Calculated properties

a Si vacancy near the interface of HfO2 on Si(001), 0.3 Å into the Si from interface 2, the lower (001) face of Si against HfO2, at a site bonded to 2 O + 2 Si by TASK (remark: one site in one model; one charge is only metastable; includes a wider rearrangement of the stack; not converged with the cell's size; the same calculation in HSE06 missed its lab check) → transition level above valence band of Si (0/-2) 1.12 eV, transition level above valence band of Si (-1/-2) 1.12 eV, transition level above valence band of Si (-2/-3) 1.61 eV
bare Si0.5Ge0.5(100) in the p(2×2) buckled-dimer reconstruction, O atom (bonded to H and O, and to Si of the surface) of intact adsorbed H2O2, coverage 0.82 × 10¹⁴ cm⁻² by HSE06 ΔSCF on r²SCAN+rVV10 geometries (remark: not checked against measurements; one random arrangement of the alloy; at best metastable, as a reacted form is lower; less sure, as electrons probably drifted into a level that the hole pulls down) → core-level O 1s binding-energy shift (relative to O bonded to H and O in gaseous H2O2) -1.25 eV
non-crystalline Ga-Zn oxide of metal composition Ga:Zn = 2:1, O atom (bonded to 3 Ga; 3.40 Å from the defect) at an O vacancy holding two H (charge 0; as two H on metals; the missing O was bonded to 2 Ga and 2 Zn; nearest metals Zn at 1.7 Å, Ga at 2.0 Å, Ga at 2.2 Å, Zn at 2.4 Å and Zn at 3.5 Å) by HSE06 on r²SCAN geometries (remark: such values missed their lab check; a learned potential made the glass) → quadrupole coupling C_Q of ¹⁷O 7.36 MHz
free-standing (101) slab of polar orthorhombic (Pca21) Hf0.5Zr0.5O2 with 4 cation layers, spontaneous polarization along c, Hf/Zr/Hf/Zr plane sequence, 1 OH⁻/37 Å² added to the + face, 1 H⁺/37 Å² to the − face by r²SCAN+rVV10 (remark: not checked against measurements; the bare film is only metastable) → energy change from the bare film (per pair of charges put on the faces, taking up H2O, negative if favorable) -2.978 eV
the product complex of the gas-phase protolysis Pt(CH3O)2F4 + CH3OH → Pt(CH3O)3F3 + HF, triplet by PW6B95-D3(BJ)//ωB97X-D3(BJ) (remark: not checked against measurements; strong spin-orbit coupling is left out) → enthalpy at 298 K relative to the separated reactants -66.3 kJ/mol
CH2CCHC adsorbed on Ir(111) precovered with 3.9 O per nm², 1.03 nm² cell by rev-vdW-DF2 (remark: this method missed its lab check on clean surfaces) → change in adsorption energy from the clean surface (positive if weaker) 0.39 eV
wurtzite AlN(0001) thin-film capacitor with its top and bottom Pt(111) electrodes shorted together, 8 cation planes thick, fcc Pt strained to fit the film, single domain, with 1/3 O added for each outermost cation at its top interface, polarized toward the top interface by PBEsol with a finer k-mesh on r²SCAN+rVV10 geometries (remark: not checked against measurements; an electrode reconstructed; an interface reacted; an electrode reconstructed in the reference capacitor; includes any change in the interface's reconstruction) → energy change from the stoichiometric interface (relative to O2 at 0 K, uncorrected) -1.52 eV per O added
the aqueous conversion of [Sc(C5H7O2)(OH)(H2O)3]⁺ (octahedral, singlet, ligand bound by 2 carbonyl O) to [Sc(C5H7O2)(OH)(H2O)4]⁺ (pentagonal bipyramidal, singlet, ligand bound by 2 carbonyl O), balanced by liquid water; ligand, in any protonation state: acetylacetonate by LC-ωPBE-D3(BJ)/SMD//B3LYP-D4 with no outer waters (remark: not checked against measurements) → standard Gibbs energy change at 25 °C 20.1 kJ/mol
interstitial Cl near the interface of amorphous HfO2 on amorphous InGaZn4O7, 3.2 Å into the amorphous InGaZn4O7 from interface 2, bonded to 3 Hf + 1 In + 1 Zn at charge +3, bonded to 2 Zn at charge -1 by HISS (remark: one site in one model; not converged with the cell's size; the same calculation in HSE06 missed its lab check) → transition level above valence band of amorphous InGaZn4O7 (+1/-1) 1.99 eV
diamond (Fd-3m) with As on 1.56% of the C sites (2.8×10²¹ cm⁻³), periodic array of neutral dopants, at the undoped r2SCAN lattice, no spin-orbit coupling by HSE06 on r²SCAN geometries (remark: not checked against measurements) → shift on doping of the lowest level into which the conduction band edge splits -0.416 eV, spectral weight of the lowest level into which the conduction band edge splits 47 %, shift on doping of the second-lowest level into which the conduction band edge splits -0.163 eV, spectral weight of the second-lowest level into which the conduction band edge splits 50 %
Al2O3 on Al0.25Ga0.75N(0001), O atom (bonded to 2 Al at 1.76 to 1.79 Å and 1 Ga at 2.06 Å; 2.5 Å from the defect's centre; 1.1 Å into the amorphous Al2O3 from the interface at the Ga face (0001) of Al0.25Ga0.75N) at an O vacancy (charge +2; 3.0 Å into the amorphous Al2O3 from the interface at the Ga face (0001) of Al0.25Ga0.75N) in a stack by HSE06 hybrid DFT (remark: one small model of the interface; the glass has partly ordered) → intrinsic-atomic-orbital (IAO) charge of O (ground state) -0.84 e
a rearranged form of bare β-Ga2O3(010), after adsorbing 10.2 HCl per nm², 1.37 nm² cell by r²SCAN+rVV10 (remark: a rebuilt layer, which a real surface needn't reach) → shift of the vacuum level from the unmodified surface (against the potential deep in the slab) 0.28 eV